Simulation summary

r²SCAN gives an ultrathin sheet of Mo2SeTe3 in C2/m, monoclinic (1L) (remark: doubtful: it includes the strain energy of another functional's geometry) a ΔHf of -0.38 eV atom⁻¹.
AM05 predicts that Hf2NbMoC4 in R3m, rhombohedral (remark: doubtful: it includes the strain energy of another functional's geometry) has a ΔHf of -0.67 eV atom⁻¹.
MACE-MPA-0 (machine-learned potential) predicts that WNi2 in P6/mmm, hexagonal has a ΔHf of -0.04 eV atom⁻¹.
r²SCAN predicts that tetragonal zircon BiVO4 in I4_1/amd, tetragonal has a ΔHf of -2.12 eV atom⁻¹.